We ran MACE-MPA-0 (machine-learned potential) on neutral Pd on the Se site in palladium diselenide (Pbca, orthorhombic) (24-atom cell, Se-rich) (remark: doubtful: it includes the strain energy of another functional's geometry) and found that its ΔE_f is 1.5 eV.
When a neutral Ta-site vacancy (site 2 of 3) in SrTaNO2 (C2/m, monoclinic) (40-atom cell, from the pure elements) is calculated with MACE-MPA-0 (machine-learned potential), the ΔE_f is 9.9 eV.
We ran DFT (PBEsol) on a neutral Sb-site vacancy in marcasite-type ruthenium diantimonide (24-atom cell, Sb-rich) and found that its ΔE_f is 3.4 eV.
We ran DFT-LDA on a neutral O interstitial in ZnIn2Se4 (I-4) (under -1% of biaxial strain in the (001) plane, 35-atom cell, from the pure elements) (remark: doubtful: it includes the strain energy of another functional's geometry) and found that its ΔE_f is -0.6 eV.
We ran PET-OMat-S (machine-learned potential) on neutral S on the Se site in ordered SnS1.25Se0.75 (R3m, rhombohedral) (24-atom cell, from the pure elements) and found that its ΔE_f is 0.0 eV.
We ran DFT (r2SCAN) on a neutral Nb-on-Bi antisite in Li2NbBiO6 (R3) (40-atom cell, from the pure elements) (remark: doubtful: it includes the strain energy of another functional's geometry) and found that its ΔE_f is -7.2 eV.
We ran DFT-LDA on a neutral Zn self-interstitial in ordered Cd0.5Zn0.5O (R3m, rhombohedral) (28-atom cell, from the pure elements) (remark: doubtful: it includes the strain energy of another functional's geometry) and found that its ΔE_f is 0.3 eV.
We ran DFT (PBEsol) on a neutral Ba-site vacancy (site 1 of 2) in four-layer hexagonal barium ruthenium trioxide (40-atom cell, from the pure elements) and found that its ΔE_f is 5.6 eV.
When a neutral O self-interstitial in alpha-LiSiNO (32-atom cell, from the pure elements) is calculated with DFT (PBE), the ΔE_f is 1.4 eV.
We ran PW91 on a neutral Ni vacancy (site 1 of 2) in CoNi3Si8 (Pmmm) (24-atom cell, from the pure elements) and found that its ΔE_f is 2.5 eV.
When neutral Ge on the Si site in SnGeSi2O8 (Cmmm, orthorhombic) (24-atom cell, from the pure elements) is calculated with RPBE, the ΔE_f is 2.5 eV.
We ran SevenNet-l3i5 (machine-learned potential) on a neutral K self-interstitial in K4ZnAs2 (R-3m, rhombohedral) (28-atom cell, from the pure elements) and found that its ΔE_f is -0.2 eV.
We ran PET-OMAD-S (machine-learned potential) on a neutral Ti-site vacancy in titanium(III) nitride (I4/mmm, tetragonal) (under +0.75% of biaxial strain in the (001) plane, 54-atom cell, Ti-rich) and found that its ΔE_f is 3.5 eV.
When a neutral Te-on-Cu antisite in CuAlTe2 (P-3m1) (36-atom cell, from the pure elements) is calculated with DFT (PBEsol), the ΔE_f is 1.2 eV.
When a neutral O vacancy (site 6 of 8) in Ti3VO8 (Pm) (24-atom cell, from the pure elements) is calculated with DFT (PBE), the ΔE_f is 5.8 eV.
When a neutral Li-site vacancy in LiSrTiH6 (F-43m, cubic) (36-atom cell, from the pure elements) is calculated with DFT (PBEsol), the ΔE_f is 2.2 eV.